Simulation summary

Within r2SCAN, a random alloy of Ir0.492Rh0.508 [Fm-3m] is found to have a mixing energy of -22.9 meV/atom, an interaction parameter of -0.092 eV per shared site, a density of 17.48 g/cm³ and a volume above Vegard's law of -0.1 %.
A substitutionally disordered alloy of Mn3Ag0.75Cu0.25N [No. 221] was studied in r2SCAN, where its mixing energy equals 1.7 meV/atom, its interaction parameter equals 0.045 eV per shared site, its net spin moment equals 2.18 μB/atom, its density equals 7.13 g/cm³ and its volume above Vegard's law equals 0.2 %.
A substitutionally disordered alloy of CaAu0.25Cu0.75In2 [No. 63] was studied in r2SCAN, where its mixing energy equals 2.5 meV/atom, its interaction parameter equals 0.053 eV per shared site, its density equals 6.76 g/cm³ and its volume above Vegard's law equals 0.1 %.
Within r2SCAN, a substitutionally disordered alloy of V0.25Lu0.75B2 [No. 191] is found to have a mixing energy of 38.7 meV/atom, an interaction parameter of 0.620 eV per shared site, a density of 8.98 g/cm³ and a volume above Vegard's law of 0.0 %.
Within r2SCAN, a substitutionally disordered alloy of Cu2Hg0.5Mn0.5SnS4 [No. 121] is found to have a mixing energy of 1.5 meV/atom, an interaction parameter of 0.047 eV per shared site, a net spin moment of 0.00 μB/atom, a density of 5.01 g/cm³ and a volume above Vegard's law of -0.1 %.
A substitutionally disordered alloy of Ni0.75Co0.25Ta2O6 [No. 136] was studied in r²SCAN+U, where its mixing energy equals 0.1 meV/atom, its interaction parameter equals 0.006 eV per shared site, its density equals 8.39 g/cm³ and its volume above Vegard's law equals 0.0 %.
Within r2SCAN, a substitutionally disordered alloy of Zr0.875Mn0.125O2 [No. 14] is found to have a mixing energy of 40.6 meV/atom, an interaction parameter of 1.113 eV per shared site, a net spin moment of 0.00 μB/atom, a density of 5.70 g/cm³ and a volume above Vegard's law of 0.7 %.
A substitutionally disordered alloy of Ca0.25Sc0.75Cu2Si2 [No. 139] was studied in r2SCAN, where its mixing energy equals 5.3 meV/atom, its interaction parameter equals 0.142 eV per shared site, its density equals 5.07 g/cm³ and its volume above Vegard's law equals -0.1 %.
Within r2SCAN, a substitutionally disordered alloy of Ru0.5Co0.5 [No. 194] is found to have a mixing energy of 158.2 meV/atom, an interaction parameter of 0.633 eV per shared site, a net spin moment of 0.88 μB/atom, a density of 10.86 g/cm³ and a volume above Vegard's law of 1.9 %.
A substitutionally disordered alloy of La0.75Sc0.25VO4 [No. 141] was studied in r2SCAN, where its mixing energy equals 23.4 meV/atom, its interaction parameter equals 0.747 eV per shared site, its density equals 4.45 g/cm³ and its volume above Vegard's law equals 0.3 %.
A substitutionally disordered alloy of InP0.933N0.067 [No. 186] was studied in r²SCAN+rVV10, where its mixing energy equals 26.0 meV/atom, its interaction parameter equals 0.835 eV per shared site, its density equals 4.87 g/cm³ and its volume above Vegard's law equals -0.2 %.
A random alloy of Hf0.5Ti0.5S3 [P21/m] was studied in r²SCAN+rVV10, where its mixing energy equals 6.5 meV/atom, its interaction parameter equals 0.104 eV per shared site, its density equals 4.44 g/cm³ and its volume above Vegard's law equals 0.4 %.